crystal  case  functional  remark  energy relative to the bulk monoclinic (P21/c) phase and free H2O at 0 K [meV per cation]
M-phase (P21/c) ZrO2 (111) film with 2 layers of metal ions and vacuum on both sides  with 4 adsorbed H2O per face in a 49 Å² surface unit cell  PBEsol on r2SCAN+rVV10 geometries  not checked against measurements  -177.5
substrate-free Hf0.5Zr0.5O2 film 6 cation layers thick, cut parallel to the (010) plane of the non-polar Pbcn crystal  indexed using lattice parameters 4.9, 5.7 and 5.2 Å, alternating planes of hafnium and zirconium, uptake of 2 H2O per 26 Å² cell on each face  r2SCAN on r2SCAN+rVV10 geometries  not checked against measurements; it may have no barrier to the lower form; only metastable  77.4
M-phase (P21/c) HfO2 (-101) film with 8 layers of metal ions and vacuum on both sides  with 4 adsorbed H2O per face in a 35 Å² surface unit cell  r2SCAN on r2SCAN+rVV10 geometries  not checked against measurements  -156.3